crystal & space group & case & functional & remark & result \\
\hline
Y-doped tetragonal (P42/nmc) ZrO2 with Y on 18.8% of cation sites and compensating vacancies on 4.69% of O sites & - & stress-free, one quasi-random Zr26Y6O61 cell & HSE06 & the same calculation in r2SCAN+rVV10 missed its lab check; the tetragonal cell is distorted, and is tetragonal only on average; nearer to cubic than to tetragonal & average low-frequency dielectric constant at constant strain 30.9; lowest principal clamped static permittivity ε^S 28.3; middle eigenvalue of the static dielectric tensor at fixed strain 31.3; largest eigenvalue of the static dielectric tensor at fixed strain 33.2 \\
aqueous half-reaction [CuO(H2O)4]⁺ + H2O + H⁺ + e⁻ ⇌ [Cu(OH)(H2O)5]⁺ & - & - & r2SCAN-D4/SMD//B3LYP-D4 with 12 explicit outer waters & the method's mean absolute error on like measurements is 0.30 V & standard reduction potential E° versus the standard hydrogen electrode 2.31 V \\
zero-bias MIM junction of FE Hf0.5Zr0.5O2(111) (Pca2_1) with Ru(0001) on both sides & - & 6 cation planes thick, ordered alloy, hcp Ru strained to fit the film, abrupt single-domain model, polarization counted from cubic fluorite, with 1/4 O added for each outermost cation at its top interface, polarized away from the top interface, at the interface that the polarization points away from & r2SCAN+rVV10 & not checked against measurements & number of contacts from film Zr to electrode Ru, normalized by interface area 11.0 per nm²; length of the shortest contact between zirconium in the film and ruthenium in the electrode 3.19 Å; average Zr(film)–Ru(electrode) contact distance 3.40 Å \\
Re on Hf(0001) in pseudomorphic registry & - & - & rev-vdW-DF2 & the same calculation in r2SCAN+rVV10 missed its lab check on wetting & ΔE_f (ML 1) per atom vs. unstrained bulk metal, negative for wetting 1.19 eV; layer-resolved formation energy per atom, ML 2, relative to unstrained bulk metal 0.64 eV; layer-resolved formation energy per atom, ML 3, relative to unstrained bulk metal 0.69 eV; excess surface energy of the monolayer-covered substrate over the bare substrate, bulk-metal reference 2.17 J m-2; monolayer binding energy per adatom, relative to atoms in vacuum, for the first ML (> 0 if bound) 6.90 eV; ΔE_bury per atom (first ML beneath one substrate layer) -0.88 eV \\
the reaction Al(CH3CH(CH2)CH3)(CH2CHCH2)* → Al(CH3CH(CH2)CH3)* + CH2CHCH2* on Al/Ni-terminated NiAl(110) & - & - & harmonic transition-state theory on r2SCAN+rVV10//rev-vdW-DF2 & the same calculation in rev-vdW-DF2 missed its lab check on barriers; no saddle was found on the path & log10(k_f/s⁻¹) at 200 °C 11.6; log10(k_f/s⁻¹) at 300 °C 11.9; log10(k_f/s⁻¹) at 400 °C 12.0; lg(k_rev/s⁻¹) at 300 °C, site-normalised, unit coverages 11.5 \\
isolated system of one neutral argon atom and one neutral cadmium atom & - & lowest electronic state found, relative to the separate atoms & scalar-relativistic r2SCAN & not checked against measurements & E_int at R = 1.3 Å 41.97 eV; E_int at R = 1.4 Å 29.09 eV; E_int at R = 1.5 Å 20.24 eV; E_int at R = 1.6 Å 14.15 eV; E_int at R = 1.8 Å 7.085 eV; E_int at R = 2 Å 3.677 eV \\
amorphous HfO2 with 6.7 OH per 100 Å² of surface & - & HfCl4 adsorbed on a full inhibitor layer of pyrrole (bound by pyrrole + OH* → C4H4N* + H2O; 3.3 per nm²), 1.19 nm² cell & transition-state theory on rev-vdW-DF2//r2SCAN+rVV10 & not checked against measurements; one patch of a glass that a learned potential made; with estimated vibrations & Arrhenius activation energy for molecular desorption (250 °C) 0.78 eV; base-10 logarithm of the rate constant for desorption of the intact molecule in s⁻¹ at 150 °C 8.8; base-10 logarithm of the rate constant for desorption of the intact molecule in s⁻¹ at 250 °C 10.6; base-10 logarithm of the rate constant for desorption of the intact molecule in s⁻¹ at 350 °C 11.8 \\
initially bare Ru(10-10), after adsorbing 13.1 O per nm² & - & 0.92 nm² cell & RPBE//r2SCAN+rVV10 & r2SCAN+rVV10 missed its lab check on level shifts; r2SCAN+rVV10's magnetism here may be an artefact & work function Φ 6.56 eV; Φ(modified) − Φ(unmodified) 1.99 eV \\
bare AlN(10-10) & - & surface Al atom (bonded to 3 N, and to O of the adsorbate; level with the adsorbate-free surface's top heavy atom) beside intact adsorbed acetic acid, coverage 1.08 per nm² & HSE06 ΔSCF on r2SCAN+rVV10 geometries & its lab check passed, but had no case like this; at best metastable, as a reacted form is lower & Al 2p3/2 chemical shift referenced to the substrate's own Al 2p3/2 line 0.56 eV \\
AlCp adsorbed on Al-terminated γ-TiAl(110) & - & - & detailed balance with unit sticking on r2SCAN+rVV10//rev-vdW-DF2 & the same calculation in rev-vdW-DF2 missed its lab check on binding energies; the slab's lower magnetic state isn't used & log10(k_d/s⁻¹) for desorption at 200 °C -9.1; log10(k_d/s⁻¹) for desorption at 300 °C -4.8; log10(k_d/s⁻¹) for desorption at 400 °C -1.8 \\
clean Rh(111) & - & reaction Co(C5H5)(CO)* → Co(C5H5)* + CO* (further dissociation; following CoCp(CO)2 → Co(C5H5)(CO)* + CO*; the grafted Co is bonded to three Rh of the surface), 0.99 nm² cell & r2SCAN+rVV10 & r2SCAN+rVV10's magnetism here may be an artefact & Bader net atomic charge on the reacting Co atom, transition state 0.61 e; Bader net atomic charge on the reacting C atom, transition state 0.94 e \\
hexagonal La2O3 & P-3m1 & Sb-for-La substitution, in its lowest form at each charge & DD-r2SCAN & not checked against measurements & charge-state -2 relaxation volume, Fermi level pinned to the valence band edge 18.0 Å3; defect relaxation volume in charge state -2 at E_F = E_CBM 17.0 Å3; sensitivity of the defect formation energy to biaxial tensile strain in the (001) plane, charge state -2, electron chemical potential at the VBM -257 meV/%; rate of change of the formation energy with uniaxial-stress tensile strain along [100], q = -2, Fermi energy at the valence band edge, lowest value over orientations -103 meV/%; max ∂E_form/∂ε for [100] uniaxial stress, tension positive, maximum taken over orientations, charge state q = -2, ε_F = VBM -16 meV/% \\
c-BAs & - & interstitial H atom, neutral, 1 unpaired electron, 1e20 defects/cm³, 300 K, relaxation-time approximation & PBEsol (partly with r2SCAN force constants) + T-matrix and Boltzmann transport & the same calculation in r2SCAN missed its lab check; leaves out scattering by the defect's spin or reorientation; from a small supercell, whose images affect the defect strongly; rough, as an atom is too loosely held to be harmonic & phonon frequency at 50% thermal conductivity accumulation 4.3 THz; phonon mean free path at 50% cumulative thermal conductivity 230 nm \\
amorphous SiO2 with 4.1 OH per 100 Å² of surface & - & reaction [C2F3O2]* + Ru(tmm)(CO)3 → [C2F3O2]Ru(tmm)(CO)2* + CO (Ru(tmm)(CO)3 = tricarbonyl(trimethylenemethane)ruthenium) at a full inhibitor layer of CF3COOH (bound by CF3COOH + OH* → C2O2F3* + H2O; 3.4 per nm²), less one molecule per cell,, 1.45 nm² cell, gas at 10 Pa & transition-state theory on HSE06-D3(BJ)//r2SCAN+rVV10 & not checked against measurements; an unconfirmed saddle; one patch of a glass that a learned potential made; the slab has a lower form; with estimated vibrations & Arrhenius activation energy of the reaction from the adsorbed state at 250 °C 1.76 eV; common logarithm of the forward reaction rate coefficient (per second, from the adsorbed state) at 250 °C -5.1; log10(k_rev/s⁻¹) at 250 °C 11.5; lg of the reactive collision probability at the surface at 250 °C -18.0 \\
clean TiN(100) & - & C atom (in C3H8N; bonded to 3 H and C) of the adsorbed product of the step Hf(NEtMe)4 → Hf(NEtMe)3* + NEtMe*, coverage 0.86 per nm² & r2SCAN ΔSCF on r2SCAN+rVV10 geometries & not checked against measurements; the product may have lower forms & initial-state part of the C 1s shift (relative to C bonded to 3 H and C in gaseous Hf(NEtMe)4, after adding the adsorbate-free surface's work function) 0.46 eV \\
CCCC* → 2 C2* on Si-terminated NbSi2(10-12) & - & - & RPBE//rev-vdW-DF2 & - & transition-state energy relative to the adsorbed reactant 1.38 eV \\
interstitial O in a stack of orthorhombic Hf0.5Zr0.5O2 between W(001) electrodes with 6.0 more O per nm² & - & 7.1 Å from the electrode's outer plane at interface 1, in the orthorhombic Hf0.5Zr0.5O2, 7.5×10¹³ per cm² & r2SCAN & one site in one model; the defect moves or rebonds away from this site; includes a wider rearrangement of the stack; a lone defect's would differ; only one void was searched; not checked against measurements & formation energy at the metal gate Fermi level, chemical potential from O2 molecules -4.18 eV \\
wurtzite GaN with Mg on 8.33% of the cation sites and Zr on 8.33% of the cation sites & - & (0001) film at 0% biaxial strain, one quasi-random Ga40Mg4Zr4N48 cell & r2SCAN+rVV10 & not checked against measurements & longitudinal bulk acoustic wave velocity along the c axis, open circuit 7.63 km/s \\
clean RuAl(110) & - & surface Ru atom (bonded to 6 Al and 4 Ru, and to S of the adsorbate; 0.1 Å above the adsorbate-free surface's top heavy atom; one of 2 alike) beside intact adsorbed MeSH, coverage 1.00 per nm² & RPBE ΔSCF on r2SCAN+rVV10 geometries & its lab check passed, but had no case like this; at best metastable, as a reacted form is lower & Ru 3d5/2 chemical shift referenced to the substrate's own Ru 3d5/2 line 0.20 eV \\
the reaction Al(CH3)2Cl2* → Al(CH3)Cl2* + CH3* on Al-terminated Al3Ta(110) & - & - & optB88-vdW//rev-vdW-DF2 & this method puts whole depositions too far uphill & energy change of the surface reaction, each species adsorbed on its own -0.34 eV \\
c-CH2CH2CH2CH2CH on Al3Sc(111) with mixed Al/Sc termination & - & - & rev-vdW-DF2 & - & d(C_ads–Al_surf), shortest 2.17 Å; d(C_ads–Sc_surf), shortest 2.58 Å; d(H_ads–Sc_surf), shortest 2.08 Å; d_max(C-C) within the adsorbate 1.56 Å \\
perovskite-type BaTiO3 in which hafnium replaces 6 of the titanium atoms in 8 formula units & - & one quasi-random cell, stress-free, space group P4mm, pseudocubic axes a ≤ b ≤ c & r2SCAN+rVV10 & this method missed its lab check; the cell is polar, so this may be a frozen ferroelectric's response & soft-mode frequency (E ∥ a) 92 cm⁻¹; soft-mode frequency along the b axis 92 cm⁻¹; c-axis soft-mode frequency 123 cm⁻¹; soft-mode fraction of the ionic dielectric constant along a 0.13; soft-mode fraction of the ionic dielectric constant along b 0.13; soft-mode fraction of the ionic dielectric tensor component ε_ion,cc 0.20 \\
(La_Hf, V_O) defect pair at the 180° domain wall parallel to (100) in the polar orthorhombic Pca2₁ phase of HfO2 & - & with the tetragonal pattern kept and the polar layers in register, charge +1, defect at (0.5, 0, 0.5) and (0.25, -0.25, 0.25) of the non-polar parent's cell, 3-fold O site, one defect per 51 Å² of wall, wall moving with oxygen staying in its cation tetrahedron & r2SCAN+rVV10 & not checked against measurements; the defect changes its form as the wall passes; a layer can be half reversed, so the wall's places are only nominal; the wall slides freely from some places; the fixed cell favours places midway through a step; depends on the cell's width; uncorrected for its images' field, which can attract the wall & easier-direction activation barrier for a domain-wall step across the defect 0.184 eV; migration barrier for the domain-wall step through the defect, harder direction 0.531 eV; overall migration barrier of the domain wall past the defect in the easier direction 0.723 eV; overall activation energy for the domain wall to cross the defect, harder direction 1.633 eV \\
α-Al2O3 & R-3c & Gd-for-Al substitution, neutral, 1e20 defects/cm³ & r2SCAN + T-matrix and Boltzmann transport & this method missed its lab check & average phonon-defect relaxation rate 1/τ at 2 THz, force-constant change only 0.77 ns⁻¹; average phonon-defect relaxation rate 1/τ at 3 THz, force-constant change only 4.6 ns⁻¹; average phonon-defect relaxation rate 1/τ at 4 THz, force-constant change only 20 ns⁻¹; average phonon-defect relaxation rate 1/τ at 6 THz, force-constant change only 180 ns⁻¹; average phonon-defect relaxation rate 1/τ at 8 THz, force-constant change only 170 ns⁻¹; average phonon-defect relaxation rate 1/τ at 12 THz, force-constant change only 170 ns⁻¹ \\